Computed values

transition-state theory on optB88-vdW//r²SCAN+rVV10 run on amorphous HfO2 with 6.7 OH per nm², reaction O-H* + Hf(MeCp)2Me(OMe) → O-Hf(MeCp)2Me* + MeOH (Hf(MeCp)2Me(OMe) = methoxo(methyl)bis(methylcyclopentadienyl)hafnium) at a full inhibitor layer of acetic acid (bound by AcOH + OH* → C2H3O2* + H2O; 6.7 per nm²), less one molecule per cell,, 1.19 nm² cell, gas at 10 Pa (remark: not checked against measurements; a surface atom is drawn up, over an unknown barrier; an unconfirmed saddle; one patch of a glass that a learned potential made; with estimated vibrations) finished: Arrhenius activation energy for reaction from the adsorbed state (250 °C) = 1.41 eV, log10 of the first-order rate constant for reaction of the adsorbed species, in s⁻¹, at 250 °C = -2.8, log10 of the reverse rate constant in s⁻¹ at 250 °C = 7.1, lg of the reactive collision probability at the surface at 250 °C = -12.7
r²SCAN+rVV10 run on SiO2(101) (α-cristobalite, single SiOH: 4.9 nm⁻²), C atom (in a molecule with no bond to the surface; bonded to O and 2 C; one of 2 alike) of intact adsorbed 2,2,6,6-tetramethyl-3,5-heptanedione (enol), adsorption density 0.61 nm⁻² finished: bonded C–O distance = 1.33 angstrom, smallest bond length d(C–C) = 1.37 angstrom, longest C–C bond length = 1.50 angstrom, z coordinate relative to the highest non-hydrogen atom of the slab without adsorbate = 2.2 angstrom